Calculated properties

The (100) facet of BaH2TeO2F4 [Pmn21] (d_slab = 4.1 Å) was studied in DFT-HSE06, where its E_vac − E_VBM equals 7.7 eV.
Within r2SCAN+D4, a sheet of LaAt3 [Cmcm] (thickness of 2 layers) is found to have an E_vac − E_VBM of 5.7 eV.